First-principles data

Within PBE0@PBE, ordered Y2Hf0.5Zr1.5O7 (space group R-3m) (biaxially strained by +3% in the (0001) plane, cell otherwise fixed) is found to have a computed band gap of 5.57 eV. Within rev-vdW-DF2, La2Te2S (space group R-3m) (-3% biaxial strain in the (0001) plane) is found to have a hole mass (harmonic mean over directions) of 0.556 m_e, an energy relative to the unstrained cell of 12.56 meV/atom and a mean in-plane stress, positive in tension of -1.982 GPa. Hf2TaWS8 (space group P3m1) was studied in r2SCAN-L, where its computed band gap equals 0.00 eV. Within PBEsol+DMFT, CrCo7 (space group P4/mmm) (biaxial ε∥ = -3%, (001) plane) is found to have a computed band gap of 0.00 eV. Within r2SCAN+D3(BJ), Sn3Se4Te2 (space group P-6m2) (remark: doubtful) is found to have a density of states within about 0.2 eV of the Fermi level of 0.414 states/eV per atom. Within WC, IrBiTe (space group Pmn21) is found to have a density of states within about 0.2 eV of the Fermi level of 0.186 states/eV per atom. Within r2SCAN meta-GGA, V2TiTa2C5 (space group R3m) is found to have a volume of 10.1 Å³ per atom. La6CoSn2 (space group P-62m) (+1.5% biaxial strain in the (0001) plane) was studied in AM05, where its density of states within about 0.2 eV of the Fermi level equals 1.412 states/eV per atom.